Calculated properties

[LAK + Landauer transport] Σ51 (117)[1-10] symmetric tilt grain boundary in fcc Cu (remark: the same calculation in r2SCAN missed its lab check): Sharvin-corrected specific resistance = 0.127 fΩ m², mean electron reflectivity = 12.5 %, Landauer–Büttiker conductance per unit area = 0.9814 ×10¹⁵ S/m²